Relaxed structures from a DFT study of these cases:
- B on Si's site with added H near the interface of SiO2 on Si(001)
- B on Si's site near the interface of SiO2 on Si(001)

They can include metastable forms and reference structures, such as a clean host or a free molecule. Learned potentials proposed many of the starting structures, and made any amorphous part.

A periodic cell (BH7O86Si165, charge +1, net moment 1 μB), relaxed in r2SCAN:
259
Lattice="12.1738 0 0 0 12.1738 0 -0.3008 0.1299 29.8115" pbc="T T T"
O 0.987 8.325 -0.001
O 5.992 6.07 0.101
Si 9.365 11.249 0.106
O 3.822 1.386 0.21
Si 2.48 8.949 0.413
Si 2.272 0.923 0.544
O 10.422 10.088 0.477
Si 4.505 5.554 0.645
Si 11.746 7.68 0.635
Si 7.121 10.563 0.626
Si 5.303 1.915 0.697
Si 11.918 3.906 0.737
Si 7.478 6.617 0.675
Si 9.57 3.282 0.895
O 9.878 0.308 1.005
Si 2.329 10.98 1.686
Si 3.529 7.335 1.832
Si 6.119 0.072 1.928
Si 7.212 8.587 1.934
Si 10.914 9.432 1.923
Si 1.121 2.428 1.955
Si 8.421 4.96 2.038
Si 12.108 5.867 1.986
Si 4.831 3.73 2.07
Si 9.664 1.39 2.219
Si 5.335 8.003 3.248
Si 0.518 10.414 3.168
Si 4.179 11.553 3.153
Si 2.926 3.133 3.318
Si 1.771 6.634 3.264
Si 9.047 9.087 3.335
Si 7.809 0.68 3.439
Si 6.649 4.276 3.415
Si 10.254 5.548 3.392
Si 11.584 1.773 3.453
Si 1.122 8.542 4.546
Si 3.545 1.211 4.569
Si 5.992 6.168 4.648
Si 4.751 9.794 4.636
Si 10.874 3.668 4.699
Si 2.362 4.906 4.727
Si 8.441 10.952 4.678
Si 12.122 12.102 4.731
Si 7.202 2.47 4.796
Si 9.649 7.334 4.765
Si 1.777 0.598 6.027
Si 5.327 1.821 6.031
Si 4.197 5.516 6.045
Si 11.519 7.961 6.024
Si 2.924 9.146 5.978
Si 6.592 10.357 6.021
Si 9.06 3.061 6.087
Si 0.517 4.293 6.054
Si 7.797 6.722 6.067
Si 10.256 11.548 6.059
Si 9.657 1.218 7.412
Si 1.133 2.44 7.379
Si 4.763 3.663 7.391
Si 8.418 4.889 7.424
Si 12.089 6.122 7.397
Si 3.551 7.339 7.382
Si 7.194 8.543 7.418
Si 10.872 9.743 7.426
Si 2.35 10.952 7.391
Si 5.973 12.178 7.393
Si 7.806 0.625 8.748
Si 11.484 1.842 8.758
Si 2.944 3.063 8.754
Si 6.583 4.259 8.769
Si 10.259 5.507 8.758
Si 1.739 6.708 8.757
Si 5.368 7.924 8.771
Si 9.034 9.124 8.776
Si 0.523 10.378 8.769
Si 4.159 11.552 8.768
Si 3.544 1.228 10.108
Si 7.204 2.445 10.131
Si 10.885 3.679 10.119
Si 2.349 4.88 10.127
Si 5.954 6.079 10.138
Si 9.622 7.286 10.149
Si 1.107 8.528 10.105
Si 4.761 9.735 10.138
Si 8.417 10.973 10.101
Si -0.088 12.208 10.132
Si 1.73 0.645 11.502
Si 5.361 1.834 11.477
Si 9.044 3.086 11.469
Si 0.549 4.258 11.501
Si 4.14 5.479 11.538
Si 7.779 6.671 11.505
Si 11.468 7.899 11.474
Si 2.922 9.101 11.473
Si 6.596 10.37 11.467
Si 10.239 11.589 11.458
Si 9.653 1.266 12.808
Si -0.045 6.084 12.845
Si 7.164 8.53 12.809
Si 10.81 9.733 12.784
Si 2.313 10.939 12.783
Si 5.979 12.193 12.829
Si 1.164 2.462 12.925
Si 4.751 3.629 12.884
Si 8.397 4.849 12.901
Si 3.489 7.306 12.901
Si 8.976 9.155 14.149
Si 0.475 10.307 14.101
Si 4.129 11.525 14.136
Si 7.817 0.706 14.156
Si 11.462 1.854 14.217
Si 10.304 5.502 14.17
Si 5.34 7.968 14.185
Si 6.548 4.207 14.28
Si 1.707 6.647 14.342
Si 3.005 3.002 14.358
Si 8.37 11.035 15.447
Si -0.134 12.116 15.447
Si 10.748 3.66 15.535
Si 5.978 6.156 15.488
Si 9.705 7.358 15.485
Si 3.582 1.069 15.63
Si 1.056 8.555 15.587
Si 4.748 9.772 15.581
Si 7.097 2.342 15.722
Si 2.447 4.843 15.748
Si 7.921 6.534 16.693
Si 1.754 0.132 16.8
Si 6.446 10.892 16.78
Si 10.263 11.384 16.773
Si 8.804 3.483 16.871
Si 11.267 8.442 16.901
Si 2.805 9.4 16.877
Si 5.531 0.997 16.997
Si 4.338 5.586 17.035
O 8.193 4.983 17.171
O 10.707 9.9 17.344
B 1.274 4.532 17.381
O 2.278 10.864 17.405
O 0.574 5.684 17.667
H 4.831 4.395 17.795
H 10.015 0.096 17.941
O 7.833 7.545 17.977
O 1.229 0.953 18.116
O 3.066 8.446 18.207
O 6.931 10.128 18.169
O 1.281 3.581 18.347
O 9.164 2.992 18.421
O 11.443 7.751 18.417
O 10.303 5.356 18.725
Si 11.64 6.207 18.689
Si 4.165 7.33 18.658
Si 7.052 8.66 18.839
O 5.543 8.107 19.024
Si 1.679 2.171 19.05
Si 4.682 1.3 19.21
O 3.271 2.139 19.284
Si 9.626 4.093 19.503
O 4.416 11.985 19.839
O 3.722 6.726 20.146
O 5.683 2.127 20.183
O 7.881 8.822 20.219
O 0.032 5.941 20.298
O 0.833 2.052 20.433
O 10.874 3.551 20.403
O 8.458 4.656 20.43
H 11.893 5.03 20.564
H 2.154 11.079 20.573
O 6.103 5.742 20.762
H 2.369 7.633 20.777
O 10.603 0.968 21.07
O 8.048 1.524 21.085
Si 11.574 2.26 21.139
O 8.759 11.183 21.089
Si 3.491 11.402 21.064
O 1.544 7.969 21.178
Si 4.75 6.376 21.387
Si 6.586 2.05 21.517
Si 7.297 4.949 21.506
Si 8.131 9.752 21.519
Si 9.148 0.476 21.625
Si 0.444 6.94 21.665
O 4.162 10.082 21.715
O 6.753 3.549 22.107
O 11.277 7.689 22.053
O 3.395 0.372 22.21
O 5.113 7.718 22.194
O 4.045 5.262 22.318
O 6.712 9.899 22.265
O 9.183 9.104 22.549
O 5.91 1.099 22.649
O 0.842 5.75 22.65
Si 5.252 9.284 22.587
O 11.788 2.747 22.662
O 7.8 5.873 22.737
O 9.097 0.531 23.239
Si 4.381 1.152 23.22
O 3.942 2.703 23.162
O 9.995 4.631 23.19
Si 10.361 8.291 23.254
Si 3.921 4.247 23.578
Si 11.01 3.551 23.839
Si 8.95 5.681 23.862
O 9.726 7.074 24.113
Si 1.118 5.333 24.203
O 11.314 9.167 24.224
O 5.026 9.444 24.189
O 2.483 4.513 24.261
O 11.358 0.276 24.437
Si 9.894 0.941 24.577
O 4.286 0.475 24.692
O 10.117 2.54 24.711
O -0.071 4.359 24.714
O 5.074 4.533 24.679
O 1.181 6.699 25.032
O 1.743 12.001 24.971
O 4.818 7.07 25.119
O 8.38 5.12 25.25
Si 5.463 8.516 25.452
O 7.09 8.493 25.598
Si 0.263 12.182 25.602
Si 3.129 0.12 25.775
Si 11.203 9.402 25.843
O 9.115 0.446 25.876
Si 4.959 5.642 25.86
O 9.609 9.431 26.084
O -0.227 10.78 26.29
Si 1.152 7.405 26.495
O 2.292 8.55 26.501
O 0.346 1.345 26.551
O 11.893 8.158 26.632
Si 8.093 9.275 26.617
O 2.94 1.415 26.737
Si 7.755 5.094 26.744
O 3.678 5.269 26.747
O 6.29 5.775 26.75
O 3.358 11.023 26.742
O 7.48 10.767 26.781
O 4.85 8.982 26.879
O 7.459 3.576 27.185
Si 8.305 12.106 27.164
Si 3.36 9.496 27.269
Si 1.583 1.944 27.462
O 1.765 3.567 27.605
O 1.403 6.225 27.59
O 7.297 1.055 27.713
O 8.751 5.902 27.735
Si 2.494 5.02 27.814
O 8.189 8.492 28.023
Si 7.296 2.521 28.395
O 9.334 11.728 28.35
Si 8.754 7.165 28.791
O 1.284 1.22 28.88
O 3.044 9.385 28.852
H -0.154 4.271 29.138
O 5.903 2.593 29.233
H 6.033 10.477 29.193
O 8.574 2.799 29.337
O 3.184 5.163 29.268
O 10.287 7.429 29.313

A periodic cell (BH7O86Si165, charge +1, net moment 1 μB), relaxed in r2SCAN:
259
Lattice="12.1738 0 0 0 12.1738 0 -0.3008 0.1299 29.8115" pbc="T T T"
O 0.976 8.324 0.002
O 5.982 6.07 0.103
Si 9.361 11.245 0.121
O 3.815 1.385 0.22
Si 2.472 8.945 0.406
Si 2.264 0.92 0.544
O 10.413 10.077 0.483
Si 4.495 5.55 0.639
Si 11.737 7.675 0.633
Si 7.115 10.565 0.631
Si 5.295 1.916 0.701
Si 11.909 3.906 0.731
Si 7.469 6.617 0.672
Si 9.562 3.278 0.894
O 9.883 0.292 1.032
Si 2.324 10.978 1.683
Si 3.522 7.335 1.826
Si 6.113 0.075 1.93
Si 7.204 8.588 1.934
Si 10.908 9.426 1.927
Si 1.114 2.431 1.95
Si 8.415 4.961 2.036
Si 12.102 5.865 1.985
Si 4.824 3.733 2.071
Si 9.66 1.392 2.226
Si 4.171 11.558 3.15
Si 5.325 8.007 3.243
Si 0.511 10.419 3.164
Si 2.917 3.141 3.314
Si 1.764 6.64 3.259
Si 9.037 9.092 3.335
Si 7.801 0.688 3.441
Si 6.642 4.283 3.413
Si 10.245 5.555 3.388
Si 11.579 1.786 3.455
Si 1.117 8.55 4.541
Si 3.537 1.219 4.563
Si 5.985 6.176 4.644
Si 4.744 9.801 4.631
Si 10.868 3.68 4.698
Si 2.357 4.917 4.723
Si 8.435 10.96 4.675
Si 12.117 12.11 4.726
Si 7.195 2.48 4.795
Si 9.643 7.341 4.764
Si 1.77 0.611 6.02
Si 5.318 1.833 6.026
Si 0.513 4.31 6.049
Si 4.191 5.529 6.041
Si 11.513 7.974 6.019
Si 2.917 9.158 5.972
Si 6.584 10.367 6.015
Si 9.053 3.075 6.083
Si 7.789 6.734 6.063
Si 10.251 11.561 6.053
Si 9.652 1.233 7.405
Si 1.131 2.458 7.369
Si 4.758 3.676 7.385
Si 8.412 4.903 7.42
Si 12.086 6.139 7.392
Si 3.547 7.354 7.377
Si 7.188 8.557 7.413
Si 10.868 9.758 7.421
Si 2.342 10.966 7.383
Si 5.965 12.19 7.385
Si 7.798 0.641 8.737
Si 11.482 1.864 8.743
Si 2.939 3.08 8.748
Si 6.577 4.275 8.761
Si 10.254 5.526 8.751
Si 1.735 6.727 8.752
Si 5.361 7.945 8.767
Si 9.029 9.144 8.769
Si 0.518 10.396 8.764
Si 4.149 11.57 8.758
Si -0.087 0.064 10.116
Si 3.54 1.246 10.102
Si 7.195 2.46 10.121
Si 10.884 3.699 10.108
Si 2.345 4.9 10.12
Si 5.945 6.097 10.127
Si 9.621 7.309 10.139
Si 1.107 8.548 10.1
Si 4.75 9.76 10.132
Si 8.411 10.994 10.093
Si 9.039 3.102 11.449
Si 10.239 11.628 11.435
Si 1.728 0.664 11.496
Si 5.355 1.854 11.472
Si 0.545 4.277 11.491
Si 4.135 5.503 11.533
Si 7.771 6.702 11.485
Si 11.465 7.924 11.467
Si 2.918 9.122 11.475
Si 6.583 10.406 11.457
Si 9.648 1.294 12.802
Si -0.04 6.106 12.835
Si 7.148 8.562 12.785
Si 10.825 9.783 12.753
Si 2.31 10.961 12.782
Si 5.978 12.226 12.839
Si 1.168 2.484 12.916
Si 4.732 3.647 12.876
Si 8.39 4.872 12.865
Si 3.483 7.324 12.904
Si 10.285 5.528 14.131
Si 8.963 9.246 14.078
Si 0.476 10.329 14.105
Si 4.126 11.547 14.136
Si 7.818 0.757 14.171
Si 11.469 1.863 14.201
Si 6.547 4.236 14.246
Si 5.339 7.997 14.184
Si 1.705 6.656 14.348
Si 2.995 3.026 14.364
Si 9.707 7.447 15.36
Si 10.766 3.688 15.495
Si 5.935 6.148 15.475
Si 8.362 11.076 15.454
Si -0.128 12.139 15.456
Si 3.579 1.091 15.627
Si 1.045 8.562 15.586
Si 4.74 9.795 15.587
Si 7.065 2.412 15.731
Si 2.426 4.853 15.772
Si 7.887 6.738 16.544
Si 1.762 0.151 16.815
Si 8.85 3.479 16.833
Si 6.428 10.941 16.783
Si 10.267 11.395 16.772
Si 11.235 8.431 16.868
Si 2.796 9.404 16.883
Si 5.516 1.039 17.008
Si 4.318 5.592 17.053
O 8.448 5.202 17.204
O 10.703 9.903 17.311
B 1.231 4.524 17.404
O 2.277 10.872 17.398
O 0.438 5.612 17.617
H 4.833 4.395 17.788
H 10.018 0.096 17.948
H 9.202 5.462 17.851
O 7.82 7.692 17.859
O 1.259 0.964 18.134
O 3.059 8.451 18.21
O 6.878 10.21 18.2
O 11.313 7.688 18.325
O 9.118 3.076 18.401
O 1.298 3.572 18.365
Si 4.153 7.334 18.679
Si 11.696 6.212 18.809
Si 7.027 8.726 18.826
O 10.296 5.354 18.877
O 5.545 8.109 18.991
Si 1.692 2.176 19.094
Si 4.687 1.3 19.24
O 3.291 2.155 19.322
Si 9.644 4.025 19.616
O 4.407 11.973 19.826
O 3.736 6.714 20.147
O 5.736 2.083 20.192
O 0.283 6.173 20.2
O 7.874 8.818 20.191
O 10.807 3.33 20.418
O 0.86 1.993 20.471
O 8.431 4.597 20.47
H 2.164 11.04 20.574
O 6.095 5.697 20.788
H 2.399 7.827 21.02
O 8.1 1.503 21.12
O 8.741 11.147 21.11
Si 3.501 11.369 21.062
O 10.667 0.831 21.169
Si 11.601 2.162 21.197
Si 4.733 6.338 21.399
Si 6.623 2.006 21.543
Si 8.14 9.704 21.528
Si 7.28 4.909 21.553
Si 0.493 6.89 21.643
O 1.645 8.011 21.592
Si 9.172 0.418 21.672
O 4.196 10.049 21.683
O 6.748 3.503 22.148
O 11.291 7.611 22.053
O 3.413 0.332 22.213
O 5.105 7.677 22.207
O 4.027 5.221 22.319
O 6.724 9.83 22.281
O 9.2 9.035 22.523
O 0.809 5.664 22.643
Si 5.252 9.243 22.591
O 5.926 1.046 22.653
O 11.801 2.683 22.706
O 7.79 5.841 22.769
Si 4.395 1.116 23.224
O 3.958 2.666 23.163
O 9.984 4.583 23.195
Si 10.391 8.23 23.233
O 9.067 0.475 23.283
Si 3.903 4.21 23.584
Si 11.012 3.519 23.851
Si 8.964 5.649 23.874
O 9.734 7.042 24.124
Si 1.103 5.292 24.182
O 11.306 9.141 24.213
O 5.011 9.422 24.187
O 2.47 4.46 24.274
O 11.343 0.244 24.451
Si 9.884 0.917 24.6
O 4.291 0.445 24.699
O 10.105 2.513 24.723
O -0.081 4.327 24.739
O 5.064 4.508 24.678
O 1.188 6.654 25.026
O 1.74 11.989 24.962
O 4.819 7.049 25.123
O 8.395 5.092 25.267
Si 5.457 8.498 25.451
O 7.084 8.485 25.595
Si 0.26 12.152 25.602
Si 11.203 9.372 25.827
Si 3.123 12.273 25.772
O 9.11 0.44 25.909
Si 4.956 5.618 25.857
O 9.61 9.421 26.089
O -0.216 10.744 26.286
Si 1.145 7.371 26.475
O 2.284 8.52 26.499
O 0.343 1.313 26.556
O 11.887 8.125 26.619
Si 8.093 9.26 26.611
O 2.938 1.393 26.738
Si 7.755 5.069 26.748
O 6.29 5.748 26.748
O 3.341 11.001 26.74
O 3.681 5.248 26.755
O 7.477 10.749 26.797
O 4.841 8.965 26.879
O 7.456 3.55 27.188
Si 8.294 12.091 27.182
Si 3.347 9.472 27.26
Si 1.579 1.924 27.458
O 1.763 3.546 27.611
O 1.397 6.205 27.59
O 7.276 1.03 27.739
Si 2.488 5.002 27.809
O 8.741 5.872 27.756
O 8.183 8.47 28.016
Si 7.285 2.504 28.401
O 9.327 11.726 28.37
Si 8.747 7.151 28.788
O 3.035 9.372 28.848
O 1.279 1.208 28.882
H -0.162 4.276 29.135
O 5.893 2.595 29.24
H 6.029 10.481 29.197
O 8.562 2.781 29.348
O 3.174 5.151 29.271
O 10.277 7.419 29.319

A periodic cell (BH7O86Si165, charge +1, net moment 1 μB), relaxed in r2SCAN:
259
Lattice="12.1738 0 0 0 12.1738 0 -0.3008 0.1299 29.8115" pbc="T T T"
O 0.974 8.315 0.009
O 5.979 6.059 0.106
Si 9.379 11.243 0.097
O 3.821 1.382 0.221
Si 2.469 8.94 0.395
Si 2.269 0.923 0.531
O 10.433 10.079 0.476
Si 4.487 5.544 0.627
Si 11.732 7.665 0.626
Si 7.131 10.561 0.619
Si 5.302 1.916 0.695
Si 11.918 3.904 0.728
Si 7.469 6.612 0.663
Si 9.567 3.278 0.888
O 9.897 0.297 1.004
Si 2.336 10.976 1.688
Si 3.531 7.334 1.83
Si 6.129 0.069 1.925
Si 7.214 8.585 1.929
Si 10.916 9.425 1.922
Si 1.124 2.432 1.953
Si 8.425 4.961 2.032
Si 12.114 5.859 1.992
Si 4.83 3.732 2.075
Si 9.675 1.383 2.21
Si 4.189 11.551 3.145
Si 5.34 8.002 3.24
Si 0.529 10.403 3.162
Si 2.932 3.13 3.317
Si 1.779 6.632 3.261
Si 9.051 9.082 3.328
Si 7.82 0.677 3.431
Si 11.591 1.773 3.448
Si 6.657 4.277 3.409
Si 10.258 5.544 3.388
Si 3.565 1.209 4.571
Si 6.006 6.171 4.649
Si 1.142 8.54 4.555
Si 4.768 9.796 4.636
Si 10.891 3.668 4.7
Si 2.377 4.906 4.731
Si 8.459 10.952 4.673
Si -0.032 12.099 4.724
Si 7.223 2.471 4.789
Si 9.666 7.335 4.763
Si 1.795 0.597 6.021
Si 5.351 1.828 6.025
Si 4.217 5.518 6.044
Si 11.536 7.96 6.024
Si 2.948 9.147 5.981
Si 6.612 10.361 6.014
Si 10.279 11.546 6.048
Si 9.08 3.062 6.082
Si 0.534 4.296 6.054
Si 7.817 6.728 6.064
Si 9.69 1.219 7.403
Si 1.16 2.442 7.376
Si 4.796 3.667 7.392
Si 8.447 4.894 7.419
Si -0.06 6.125 7.401
Si 3.586 7.343 7.389
Si 7.224 8.554 7.417
Si 10.896 9.747 7.426
Si 2.374 10.956 7.392
Si 6.006 12.189 7.386
Si 7.845 0.627 8.738
Si 2.975 3.066 8.746
Si 11.51 1.848 8.752
Si 6.624 4.261 8.765
Si 10.287 5.509 8.758
Si 1.77 6.714 8.754
Si 5.413 7.926 8.775
Si 9.061 9.138 8.783
Si 0.544 10.384 8.768
Si 4.19 11.568 8.752
Si -0.058 0.045 10.129
Si 3.582 1.237 10.103
Si 7.265 2.448 10.12
Si 10.913 3.68 10.119
Si 2.387 4.886 10.119
Si 6.019 6.082 10.143
Si 9.652 7.293 10.142
Si 1.136 8.534 10.101
Si 4.809 9.759 10.118
Si 8.458 10.994 10.115
Si 5.426 1.826 11.442
Si 2.967 9.134 11.438
Si 1.76 0.659 11.493
Si 9.085 3.09 11.488
Si 0.585 4.262 11.484
Si 4.197 5.481 11.514
Si 7.847 6.659 11.533
Si 11.491 7.909 11.47
Si 6.63 10.385 11.473
Si 10.276 11.63 11.477
Si 4.856 3.625 12.831
Si -0.03 6.08 12.823
Si 3.565 7.342 12.837
Si 7.21 8.536 12.797
Si 10.843 9.756 12.77
Si 2.354 10.956 12.766
Si 6.024 12.213 12.842
Si 9.712 1.3 12.861
Si 1.199 2.476 12.915
Si 8.49 4.848 12.954
Si 9.008 9.188 14.14
Si 0.514 10.32 14.082
Si 4.155 11.548 14.137
Si 7.851 0.737 14.189
Si 1.759 6.707 14.223
Si 5.391 7.971 14.175
Si 11.518 1.915 14.275
Si 3.105 2.995 14.257
Si 6.605 4.21 14.29
Si 10.406 5.461 14.258
Si 9.735 7.379 15.439
Si -0.091 12.13 15.426
Si 2.616 4.924 15.52
Si 5.979 6.147 15.494
Si 1.075 8.541 15.533
Si 8.384 11.05 15.469
Si 3.6 1.096 15.632
Si 4.79 9.779 15.553
Si 7.155 2.381 15.772
Si 10.996 3.697 15.773
H 1.388 4.253 16.13
Si 7.95 6.584 16.668
Si 1.778 0.093 16.812
Si 2.843 9.345 16.82
Si 6.441 10.931 16.805
Si 10.308 11.396 16.755
Si 8.898 3.542 16.912
Si 11.29 8.421 16.878
Si 5.528 1.056 17.025
O 8.284 5.055 17.134
Si 4.318 5.553 17.053
B 0.325 4.193 17.231
O 10.771 9.91 17.274
O 2.339 10.813 17.321
O 0.288 5.529 17.593
H 4.806 4.312 17.722
H 10.077 0.101 17.931
O 7.841 7.63 17.912
O 0.859 3.316 18.146
O 1.255 0.748 18.204
O 3.067 8.403 18.153
O 6.87 10.156 18.199
O 11.479 7.762 18.351
O 9.208 3.108 18.462
Si 4.138 7.29 18.675
Si 11.71 6.245 18.834
Si 7.023 8.67 18.834
Si 1.504 2.117 19.011
O 10.29 5.515 19.041
O 5.532 8.061 18.976
Si 4.525 1.4 19.201
O 3.123 2.271 19.167
Si 9.624 4.165 19.631
O 4.219 12.079 19.791
O 3.687 6.71 20.142
O 5.538 2.177 20.203
O 0.423 6.235 20.167
O 7.83 8.805 20.219
O 0.741 1.988 20.433
O 10.742 3.457 20.52
O 8.338 4.617 20.462
H 2.094 10.963 20.613
O 6.026 5.723 20.823
O 10.534 0.901 21.112
O 7.935 1.474 21.055
H 2.382 7.917 21.06
O 8.679 11.156 21.117
Si 3.412 11.405 21.057
Si 11.499 2.212 21.184
Si 4.663 6.361 21.416
Si 6.49 2.034 21.508
Si 8.12 9.699 21.54
Si 9.059 0.459 21.632
Si 7.217 4.916 21.558
Si 0.525 6.884 21.644
O 1.689 8 21.723
O 4.232 10.149 21.671
O 11.304 7.592 22.036
O 6.67 3.509 22.149
O 3.277 0.362 22.212
O 5.012 7.721 22.2
O 6.728 9.794 22.344
O 3.959 5.253 22.351
O 9.225 9.049 22.5
O 5.809 1.051 22.611
O 0.78 5.638 22.643
Si 5.222 9.276 22.591
O 11.749 2.637 22.725
O 7.737 5.832 22.788
O 8.99 0.554 23.249
Si 4.292 1.13 23.203
O 3.874 2.684 23.174
O 9.948 4.571 23.193
Si 10.397 8.216 23.205
Si 3.85 4.226 23.6
Si 10.973 3.506 23.852
Si 8.937 5.648 23.859
O 9.716 7.038 24.095
Si 1.057 5.287 24.186
O 11.304 9.117 24.21
O 4.959 9.436 24.192
O 2.436 4.482 24.327
O 11.264 0.235 24.455
Si 9.815 0.936 24.577
O 4.222 0.441 24.675
O -0.12 4.313 24.743
O 5.028 4.503 24.685
O 10.064 2.522 24.752
O 1.117 6.655 25.029
O 1.671 11.996 24.952
O 4.797 7.047 25.128
O 8.387 5.104 25.27
Si 5.42 8.505 25.441
O 7.047 8.486 25.592
Si 0.194 12.155 25.595
Si 3.062 12.269 25.75
Si 11.172 9.365 25.815
O 9.029 0.437 25.878
Si 4.939 5.616 25.858
O 9.576 9.421 26.062
O -0.261 10.743 26.285
Si 1.1 7.367 26.475
O 2.246 8.51 26.5
O 0.292 1.31 26.566
O 11.848 8.13 26.64
Si 8.068 9.251 26.599
O 2.893 1.388 26.723
Si 7.742 5.058 26.739
O 3.283 10.999 26.722
O 3.671 5.257 26.777
O 6.275 5.734 26.751
O 7.446 10.733 26.823
O 4.807 8.972 26.872
O 7.451 3.534 27.177
Si 3.31 9.472 27.241
Si 8.269 12.079 27.175
Si 1.541 1.924 27.444
O 1.739 3.544 27.613
O 1.369 6.202 27.594
O 7.266 1.014 27.774
Si 2.464 5.003 27.807
O 8.728 5.846 27.765
O 8.182 8.453 28.002
O 9.332 11.717 28.345
Si 7.286 2.502 28.397
Si 8.741 7.136 28.776
O 3.017 9.376 28.838
O 1.269 1.212 28.882
H -0.146 4.272 29.134
O 5.897 2.608 29.245
H 6.034 10.471 29.195
O 8.563 2.789 29.345
O 3.147 5.148 29.279
O 10.269 7.402 29.324
